Calculated properties

We ran r²SCAN on a sulfur–oxygen defect pair (S_O–Oᵢ) in low quartz (SiO₂) (charge -2) (remark: such values missed their lab check) and found that its initial-state shift in O 1s core-electron binding energy (ΔCEBE) from its perfect-crystal value, for a single atom 4.4 Å from the defect center is -2.23 eV, its initial-state shift in O 1s core-electron binding energy (ΔCEBE) from its perfect-crystal value, for a single atom 4.6 Å from the defect center is -1.99 eV and its initial-state shift in O 1s core-electron binding energy (ΔCEBE) from its perfect-crystal value, for a single atom 5.7 Å from the defect center is -2.48 eV.

We ran r²SCAN on a tin–vacancy defect pair (Sn_In–V_In) in bixbyite In₂O₃ [Ia3̄] (charge -2, on the In site with 6 O at 2.18 Å and the In site with 6 O at 2.13 to 2.23 Å) (remark: such values missed their lab check) and found that its initial-state shift in O 1s core-electron binding energy (ΔCEBE) from its perfect-crystal value, for a single atom 3.6 Å from the defect center is -0.25 eV and its initial-state O 1s core-level binding-energy shift relative to the perfect crystal, averaged over 2 atoms 3.9 Å from the defect center is -1.60 eV.